Computed values

Calculations on HfNbZn6 (space group P4/mmm) with DFT-PBEsol yield an enthalpy of formation of -0.18 eV per atom.

With DFT-r2SCAN, we obtain for Al5Sc3 (space group Cmmm) an enthalpy of formation of -0.45 eV per atom.

Calculations on Co7Pd2Y3 (space group R-3m) with BEEF-vdW (remark: doubtful: it includes the strain energy of another functional's geometry) yield an enthalpy of formation of -0.23 eV per atom.

Calculations on V4InAlC2 (space group P-6m2) with SOGGA yield an enthalpy of formation of -0.50 eV per atom.

Calculations on Ag4MnPd3 (space group Immm) (FM) with DFT-r2SCAN yield an enthalpy of formation of -0.18 eV per atom.

Calculations on Ag2AlGaSe4 (space group I-4) with DFT-HSE06 yield an enthalpy of formation of -0.68 eV per atom.

With DFT-PBEsol, we obtain for TaMoCN (space group R-3m) an enthalpy of formation of -0.52 eV per atom.

Calculations on Al3As4In3Sb2 (space group Cm) with rSCAN (remark: doubtful: it includes the strain energy of another functional's geometry) yield an enthalpy of formation of -0.38 eV per atom.

Calculations on Cs2SbF6 (space group Fm-3m) with SevenNet-0 (machine-learned potential) yield an enthalpy of formation of -2.57 eV per atom.

Calculations on MoRu3Si2 (space group P4/mmm) with DFT-r2SCAN yield an enthalpy of formation of -0.47 eV per atom.

Calculations on LaIrBiO6 (space group P-31c) with MS-B86bl (remark: doubtful: it includes the strain energy of another functional's geometry) yield an enthalpy of formation of -1.46 eV per atom.

With DFT-PBEsol, we obtain for copper(II) tantalate (space group Cmmm) an enthalpy of formation of -2.32 eV per atom.